Simulation summary

TiZr3SSe7 (P3m1), +2.4% biaxial strain in the (0001) plane; r2SCAN+D3(BJ); strain energy: 11.87 meV/atom; average in-plane stress (tensile positive): 3.140 GPa
Pb4SnS3Se2 (I4/mmm, #139), +2% uniaxial deformation along [110], cell otherwise fixed; PET-MAD-S 1.6 (machine-learned potential); strain energy: 3.746 meV/atom; σ_uniaxial (tensile > 0): 2.128 GPa
MnFe2Ni (P4/mmm), -0.8% biaxial strain in the (001) plane; MEAM (force field); strain energy: 0.737 meV/atom; average in-plane stress (tensile positive): -1.255 GPa
Fe-Co-Zn compound FeCo3Zn4 (P4/mmm, #123), (001) plane strained biaxially by -1.5%; SevenNet-0 (machine-learned potential); strain energy: 3.511 meV/atom; average in-plane stress (tensile positive): -3.212 GPa
ordered Y2Se0.5Te2.5 (C2/m, #12), (010) plane strained biaxially by +1.2%; MACE-MPA-0 (machine-learned potential); strain energy: 1.932 meV/atom; average in-plane stress (tensile positive): 0.731 GPa
yttrium niobium vanadium oxide (Y2NbVO8) (I-4m2, #119), (110) plane strained biaxially by -0.5%; DFT (PBEsol); strain energy: 0.438 meV/atom; average in-plane stress (tensile positive): -0.915 GPa
Ca3GeO5 (P-43m, #215), (001) plane strained biaxially by -0.5%; rigid-ion Morse (force field); strain energy: 0.135 meV/atom; average in-plane stress (tensile positive): -0.290 GPa
TiNb11 (Cmmm), -3% uniaxial strain along [100], other dimensions held; DFT (PBEsol) (remark: doubtful: the k-mesh, or the interpolation on it, may be too coarse); strain energy: 10.90 meV/atom; σ_uniaxial (tensile > 0): -6.456 GPa
Bi2SbTe3 (P-3m1, #164), -4.5% uniaxial deformation along [0001], cell otherwise fixed; vdW-DF3-opt1 (remark: doubtful); strain energy: 13.77 meV/atom
Cu-Al compound Cu4Al (P2_13, #198), (110) plane strained biaxially by +1%; r2SCAN meta-GGA; strain energy: 1.586 meV/atom; average in-plane stress (tensile positive): 2.267 GPa
Hf2TiPd4P4 (Pm), -2.25% uniaxial strain along [001]; GAM; strain energy: 6.684 meV/atom; σ_uniaxial (tensile > 0): -5.905 GPa
TaNb3B4 (Pm-3m), +1.6% uniaxial strain along [110]; PET-MAD-S 1.6 (machine-learned potential); strain energy: 2.920 meV/atom; σ_uniaxial (tensile > 0): 4.704 GPa
ordered SnS0.2Te0.8 (R3m, #160), (11-20) plane strained biaxially by +3%; SevenNet-l3i5 (machine-learned potential); strain energy: 10.57 meV/atom; average in-plane stress (tensile positive): 1.638 GPa
Cu2CdSiSe2Te2 (Fmm2, #42), (100) plane strained biaxially by -2.25%; DFT (PBEsol); strain energy: 8.577 meV/atom; average in-plane stress (tensile positive): -2.330 GPa
magnesium lead tin selenide (MgPb3Sn2Se6) (P3m1, #156), -1% [11-20] uniaxial strain; r2SCAN meta-GGA; strain energy: 0.491 meV/atom; σ_uniaxial (tensile > 0): -0.591 GPa
Co3Al2 (P4/mmm), +1.5% biaxial strain in the (001) plane; DFT (PBEsol); strain energy: 3.191 meV/atom; average in-plane stress (tensile positive): 2.990 GPa
HfPtGe (Pnma), +1.5% biaxial strain in the (010) plane, other dimensions held; HSE12s; strain energy: 9.921 meV/atom; average in-plane stress (tensile positive): 6.116 GPa
VSiC2 (P3m1), +1% uniaxial strain along [11-20], other dimensions held; MACE-MPA-0 (machine-learned potential); strain energy: 1.066 meV/atom; σ_uniaxial (tensile > 0): 3.086 GPa
Ti-Ir-Cu-In compound TiIrCuIn (F-43m, #216), (111) plane strained biaxially by -0.8%; MACE-MPA-0 (machine-learned potential); strain energy: 1.542 meV/atom; average in-plane stress (tensile positive): -1.947 GPa
ordered Cd0.2Zn0.8Se0.8Te0.2 (R3m, #160), biaxially strained by +2% in the (0001) plane, cell otherwise fixed; PET-OMat-S (machine-learned potential); strain energy: 6.568 meV/atom; average in-plane stress (tensile positive): 1.958 GPa
Cd2Al2Se3Te2 (P-3m1, #164), (0001) plane strained biaxially by +3%; r2SCAN+D3(BJ); strain energy: 14.38 meV/atom; average in-plane stress (tensile positive): 2.822 GPa
HfSnPt2S8 (P2/m), -2% biaxial strain in the (001) plane; r2SCAN+rVV10; strain energy: 10.41 meV/atom; average in-plane stress (tensile positive): -4.068 GPa
ordered In0.4Ga0.6As0.6Sb0.4 (R3m, #160), +1.5% [0001] uniaxial strain; optPBE-vdW; strain energy: 1.638 meV/atom; σ_uniaxial (tensile > 0): 1.248 GPa
RuO4 (C2/c), -1% biaxial strain in the (001) plane; rev-vdW-DF2; strain energy: 0.507 meV/atom; average in-plane stress (tensile positive): -0.317 GPa